First-principles data

## a-InGaZnO4 (cooling rate 270 K/ps), Ga atom (bonded to 5 O; 3.39 Å from the defect) at interstitial H (charge -1; as H on metal; nearest metals Ga at 1.6 Å, Zn at 2.3 Å, Zn at 2.5 Å, In at 3.1 Å and Ga at 3.1 Å)
r2SCAN meta-GGA results
remark: such values missed their lab check; a learned potential made the glass; usually not the lowest form at this charge
nuclear quadrupole coupling constant C_Q of ⁷¹Ga: -17.1 MHz
EFG asymmetry parameter η: 0.65